First-principles data

PET-OMat-S+D3(BJ) (machine-learned potential) run on tetragonal Bi3S3O2 in I4/mmm, #139, (001) biaxial strain, ε = +2.4% finished: E_strained − E_unstrained = 12.83 meV per atom, direction-averaged in-plane stress σip (positive for tension) = 3.989 GPa
r²SCAN+D4 run on monoclinic Sr2ZnTeO6 in C2/m, #12 finished: average electronic part of the relative permittivity = 3.918, orientationally averaged refractive index in the long-wavelength limit = 1.979